Calculated properties

SnSSe, ultrathin sheet, on the lattice of WSSe / DFT-PBEsol / D(E) averaged from about 0.2 eV below to about 0.2 eV above E_F: 0.626 states/eV per atom
Zn4S3Te [Cm] / Stillinger-Weber (force field) / frequency of the lowest Γ-point optical mode (negative values denote imaginary frequencies): 83.41 cm^-1